According to r2SCAN meta-GGA, ZnSbAsO6 (P-31c, no. 163) has a Pugh's ratio B/G of 2.30, a vl of 6.31 km/s, a transverse speed of sound of 3.31 km/s, a vm of 3.70 km/s, a T_Debye of 499 K and a glass limit of κ_lat of 1.5 W/(m K).

At the r2SCAN+U level, CdFe3(CO3)4 (P1, no. 1) shows a conduction-band effective mass of 0.90 m_e.

According to r2SCAN meta-GGA, NaGaS2 (I-42d, no. 122) has a hole eff. mass (ab plane) of 1.2 m_e and a hole effective mass along [001] of 0.52 m_e.

According to r2SCAN meta-GGA, La2Rh4GeSb3 (P-4m2) (remark: metallic, and in good metals electrons carry most of the heat) has a Pugh's ratio B/G of 3.02, a vl of 4.53 km/s, a transverse speed of sound of 2.17 km/s, a vm of 2.44 km/s, a T_Debye of 264 K and a glass limit of κ_lat of 0.65 W/(m K).